{"formula": "hexagonal GaSc2FeCoO7", "sg": "P6_3mc", "case": "element: Fe", "xc": "PBEsol+U+V (U and V by linear response)", "PBEsol+U+V max. site moment [μ_B]": 3.74}
{"formula": "orthorhombic VO", "sg": "Pmmn", "case": "element: V", "xc": "PBEsol+U+V (U and V by linear response)", "PBEsol+U+V max. site moment [μ_B]": 2.24}
{"formula": "tetragonal FeCuTmBaO5", "sg": "P4mm", "case": "element: Cu", "xc": "PBEsol+U+V (U and V by linear response)", "remark": "4f moments left out", "PBEsol+U+V max. site moment [μ_B]": 3.65}
{"formula": "trigonal Tc3La2O9", "sg": "P-3c1", "case": "element: Tc", "xc": "PBEsol+U+V (U and V by linear response)", "PBEsol+U+V max. site moment [μ_B]": 1.64}
{"formula": "monoclinic HgCuO2", "sg": "P2_1/c", "case": "element: Cu", "xc": "PBEsol+U+V (U and V by linear response)", "PBEsol+U+V max. site moment [μ_B]": 0.68}
{"formula": "orthorhombic Fe2BaO4", "sg": "Cmc2_1", "case": "element: Fe", "xc": "PBEsol+U+V (U and V by linear response)", "PBEsol+U+V max. site moment [μ_B]": 3.58}
{"formula": "CaMn3Tc4O12", "sg": "Im-3", "case": "element: Tc", "xc": "PBEsol+U+V (U and V by linear response)", "PBEsol+U+V max. site moment [μ_B]": 4.16}
{"formula": "beta-MnO2", "sg": "P4_2/mnm", "case": "element: Mn", "xc": "PBEsol+U+V (U and V by linear response)", "PBEsol+U+V max. site moment [μ_B]": 2.67}